Calculated properties

Task: estimate the DFT-PBEsol result for KNaSr4Si4P2N12 in P21, monoclinic.
Answer: formation enthalpy -1.08 eV atom⁻¹

Task: estimate the DFT (r2SCAN) result for YCuMg3S5 in C2/m, monoclinic.
Answer: formation enthalpy -1.61 eV atom⁻¹

Q: What does r2SCAN+rVV10 give for Pd3Pb3Bi4 in R-3, rhombohedral?
A: The formation enthalpy is -0.15 eV atom⁻¹.

Q: What does DFT (r2SCAN) give for MgMoN2 in P-6m2?
A: The formation enthalpy is -1.04 eV atom⁻¹.

Task: estimate the DFT (r2SCAN) result for AlW3N6 in P63/mcm, hexagonal.
Answer: formation enthalpy -0.46 eV atom⁻¹

Q: What does r2SCAN+D4 give for Bi2MoO5Cl2 in C2/m, monoclinic?
A: The formation enthalpy is -1.66 eV atom⁻¹.

Task: estimate the DFT (r2SCAN) result for Bi2HgZr4N3 in P-3m1.
Answer: formation enthalpy -1.22 eV atom⁻¹

Q: What does DFT (r2SCAN) give for CaTa2O4 in Pmm2, orthorhombic?
A: The formation enthalpy is -2.85 eV atom⁻¹.

Q: What does vdW-DF3-opt2 give for Ba8Zr3TiSe2S14 in C2/m, monoclinic?
A: The formation enthalpy is -2.01 eV atom⁻¹.

Q: What does DFT (r2SCAN) give for KSc8Zr12C16S2Cl6 in C2/m, monoclinic?
A: The formation enthalpy is -1.31 eV atom⁻¹.

Q: What does DFT (r2SCAN) give for tungsten sulfide selenide in Pnma, orthorhombic?
A: The formation enthalpy is -0.76 eV atom⁻¹.

Task: estimate the HSEsol result for Hf4AsN4Te in P-1.
Answer: formation enthalpy -1.58 eV atom⁻¹

Task: estimate the DFT (r2SCAN) result for cubic dilithium sulfide.
Answer: formation enthalpy -1.51 eV atom⁻¹
Measurements on it find a formation enthalpy of -106.7 kcal/mol, or -1.542 eV/atom (298 K).

Q: What does DFT (r2SCAN) give for Hf7Ta2C4N5 in Fm-3m, cubic?
A: The formation enthalpy is -1.47 eV atom⁻¹.

Task: estimate the r2SCAN+rVV10 result for LiIn2AlSb2Te2 in P-421m.
Answer: formation enthalpy -0.49 eV atom⁻¹

Q: What does DFT (r2SCAN) give for K3Ag3Bi2 in R-3m?
A: The formation enthalpy is -0.34 eV atom⁻¹.